DFT-HSE06 predicts that tetragonal Sb<sub>2</sub>InSn [P4/mmm, tetragonal] has a G<sub>H</sub> of 22.53 GPa, an aggregate Young's modulus Y (VRH) of 59.71 GPa, an elastic stiffness c11 of 86.83 GPa, an elastic stiffness c12 of 61.17 GPa, an elastic stiffness c13 of 28.84 GPa and an elastic stiffness c33 of 102.2 GPa.
PET-OMat-S (machine-learned potential) gives DyAuPd4 [F-43m] a G<sub>H</sub> of 49.03 GPa, an aggregate Young's modulus Y (VRH) of 131.0 GPa, an elastic stiffness c11 of 184.8 GPa, an elastic stiffness c12 of 107.2 GPa, an elastic stiffness c44 of 57.33 GPa and a polycrystalline Poisson's ratio ν (Hill average) of 0.336.
rigid-ion Morse (force field) predicts that trigonal Zn<sub>7</sub>SrO<sub>8</sub> [P3m1, trigonal] has a G<sub>H</sub> of 25.73 GPa, an aggregate Young's modulus Y (VRH) of 72.16 GPa, an elastic stiffness c11 of 157.2 GPa, an elastic stiffness c12 of 114.5 GPa, an elastic stiffness c13 of 101.5 GPa and an elastic stiffness c33 of 158.6 GPa.
PET-MAD-S 1.6+D3(BJ) (machine-learned potential) predicts that rhombohedral Al<sub>7</sub>P<sub>2</sub>As<sub>3</sub>Sb<sub>2</sub> [R3m, rhombohedral] has a G<sub>H</sub> of 36.99 GPa, an aggregate Young's modulus Y (VRH) of 93.65 GPa, an elastic stiffness c11 of 120.2 GPa, an elastic stiffness c12 of 41.92 GPa, an elastic stiffness c13 of 34.46 GPa and an elastic stiffness c33 of 138.1 GPa.
optB88-vdW predicts that trigonal Bi<sub>2</sub>LaLi<sub>2</sub>Ag [P-3m1, trigonal] has a G<sub>H</sub> of 19.48 GPa, an aggregate Young's modulus Y (VRH) of 51.04 GPa, an elastic stiffness c11 of 87.15 GPa, an elastic stiffness c12 of 22.54 GPa, an elastic stiffness c13 of 26.69 GPa and an elastic stiffness c33 of 77.65 GPa.
DFT-r2SCAN predicts that Mn6CN2 [P-31m] (remark: doubtful) has a G<sub>H</sub> of 103.2 GPa, an aggregate Young's modulus Y (VRH) of 259.1 GPa, an elastic stiffness c11 of 298.5 GPa, an elastic stiffness c12 of 116.7 GPa, an elastic stiffness c13 of 105.0 GPa and an elastic stiffness c33 of 344.3 GPa.
PET-MAD-S 1.6 (machine-learned potential) gives tetragonal Y<sub>3</sub>O<sub>4</sub>At [P4/mmm, tetragonal] a G<sub>H</sub> of 41.85 GPa, an aggregate Young's modulus Y (VRH) of 104.6 GPa, an elastic stiffness c11 of 200.1 GPa, an elastic stiffness c12 of 63.90 GPa, an elastic stiffness c13 of 17.15 GPa and an elastic stiffness c33 of 93.20 GPa.
MACE-MPA-0 (machine-learned potential) predicts that trigonal Hg<sub>3</sub>Mg<sub>3</sub>Se<sub>5</sub>Te [P3m1, trigonal] (same cell size and shape as Cd<sub>3</sub>Hg<sub>3</sub>Se<sub>5</sub>Te) has a G<sub>H</sub> of 15.12 GPa, an aggregate Young's modulus Y (VRH) of 39.11 GPa, an elastic stiffness c11 of 57.18 GPa, an elastic stiffness c12 of 22.16 GPa, an elastic stiffness c13 of 16.95 GPa and an elastic stiffness c33 of 57.04 GPa.
PET-OMat-S (machine-learned potential) predicts that trigonal NiPd<sub>4</sub>Co<sub>5</sub> [P3m1, trigonal] has a G<sub>H</sub> of 71.14 GPa, an aggregate Young's modulus Y (VRH) of 188.2 GPa, an elastic stiffness c11 of 285.5 GPa, an elastic stiffness c12 of 138.6 GPa, an elastic stiffness c13 of 110.3 GPa and an elastic stiffness c33 of 302.3 GPa.
MACE-MPA-0 (machine-learned potential) gives cubic SnPtLa [F-43m, cubic] a G<sub>H</sub> of 21.55 GPa, an aggregate Young's modulus Y (VRH) of 59.00 GPa, an elastic stiffness c11 of 122.3 GPa, an elastic stiffness c12 of 51.21 GPa, an elastic stiffness c44 of 15.23 GPa and a polycrystalline Poisson's ratio ν (Hill average) of 0.369.
DFT-PBEsol gives InAlB2Sb4 [I-42m] a G<sub>H</sub> of 35.35 GPa, an aggregate Young's modulus Y (VRH) of 90.17 GPa, an elastic stiffness c11 of 95.92 GPa, an elastic stiffness c12 of 50.61 GPa, an elastic stiffness c13 of 47.68 GPa and an elastic stiffness c33 of 120.2 GPa.
SevenNet-0 (machine-learned potential) gives Hf3Co2Li3 [P-62m] (remark: doubtful: it relaxed to a cell whose proportions differ from the given one's by over 8%) a G<sub>H</sub> of 17.65 GPa, an aggregate Young's modulus Y (VRH) of 49.47 GPa, an elastic stiffness c11 of 95.84 GPa, an elastic stiffness c12 of 63.49 GPa, an elastic stiffness c13 of 87.21 GPa and an elastic stiffness c33 of 132.9 GPa.